First-principles data

Sn2OF5 (space group C2/m), oxygen-site nitrogen, substituted fraction x = 1/4
functional: r2SCAN+rVV10
total spin magnetic moment of the cell: 1 μ_B
maximum site-projected spin moment: 0.171 μ_B

Sc3Au2CuZn3 intermetallic (space group P-62m)
functional: PET-OMat-S (machine-learned potential)
remark: doubtful: it relaxed to a cell whose proportions differ from the given one's by over 8%
single-crystal elastic constant C44: 53.72 GPa
Poisson's ratio νH in the Hill approximation: 0.328
longitudinal sound velocity vl (polycrystalline): 4.142 km/s
shear sound speed (polycrystalline): 2.097 km/s
Debye characteristic temperature from elastic data: 268.2 K

W4S6TeSe (space group Pm)
functional: PET-MAD-S 1.6+D3(BJ) (machine-learned potential)
E_f: -0.82 eV per atom

ordered Mg0.75Zn0.25La (space group P4/mmm), neutral zinc monovacancy, 32-atom supercell, elemental reference states
functional: LDA
remark: doubtful: it includes the strain energy of another functional's geometry
formation energy: 1.40 eV

Ba4N2HI (space group R-3m), S substituting for I, 1 in 4
functional: PBEsol
total spin magnetic moment of the cell: 0.932 μ_B
maximum site-projected spin moment: 0.159 μ_B

NaCrSe2 (space group P-3m1), Co substituting for Cr, 1 in 9
functional: SCAN+rVV10
total spin magnetic moment of the cell: 24 μ_B
maximum site-projected spin moment: 3.087 μ_B

zinc cadmium tin oxide Zn4Cd2SnO8 (space group I4/mmm)
functional: HSEsol
remark: doubtful: it includes the strain energy of another functional's geometry
alloy formation enthalpy from the Fm-3m parent compounds Cd6SnO8 and Zn6SnO8: 78.92 meV per atom

HSbS2 (space group P-1), neutral sulfur monovacancy (next to 1 H), 32-atom supercell
functional: HSE06+D3(BJ)
calculated maximum bandgap in the neighbourhood of the Fermi energy: 2.073 eV
calculated energy gap between occupied and unoccupied states: 2.073 eV

Ta2NbSbO10 (space group Cm), neutral oxygen monovacancy (site 5 of 8), 28-atom supercell
functional: HSE06@PBE
calculated maximum bandgap in the neighbourhood of the Fermi energy: 3.861 eV
calculated energy gap between occupied and unoccupied states: 3.861 eV

chalcopyrite CuGaTe2
functional: HISS
calculated maximum bandgap in the neighbourhood of the Fermi energy: 1.823 eV
calculated energy gap between occupied and unoccupied states: 1.823 eV
measured: band gap 1.24 eV (300 K, p-type)

Sc4Hf3ZrN8 (space group R-3m), neutral Zr-on-Hf antisite, 32-atom cell, from the pure elements
functional: r2SCAN+SOC
remark: doubtful: it includes the strain energy of another functional's geometry
formation energy: 0.03 eV

molybdenum phosphide MoP (space group I4_1md), (110) surface plane, thickness t = 7.9 Å
functional: r2SCAN
density of electronic states g(E) within roughly 0.2 eV on either side of the Fermi level: 0.763 states/eV per atom

iron boride FeB (space group Cmcm), (100) surface plane, thickness t = 8.5 Å
functional: HSE06
density of electronic states g(E) within roughly 0.2 eV on either side of the Fermi level: 0.233 states/eV per atom
degree of spin polarisation around EF: 2.09 %
maximum site-projected spin moment: 2.690 μ_B

MnNi2Zn (space group P4/mmm), neutral Ni-on-Mn antisite, 32-atom cell
functional: r2SCAN+rVV10
density of electronic states g(E) within roughly 0.4 eV on either side of the Fermi level: 0.388 states/eV per atom
degree of spin polarisation around EF: -18.23 %
total spin magnetic moment of the cell: 36.16 μ_B
maximum site-projected spin moment: 3.791 μ_B

BaMg3Ga2 intermetallic (space group C2/m), (110) surface plane, thickness t = 8.8 Å
functional: HSE03
workfunction: 3.01 eV

ordered Sc2LiAl0.5Ga1.5 (space group Amm2)
functional: HSE12s
density of electronic states g(E) within roughly 0.4 eV on either side of the Fermi level: 0.580 states/eV per atom
alloy formation enthalpy from the P4/mbm parent compounds Sc2LiGa2 and Sc2LiAl2: 0.650 meV per atom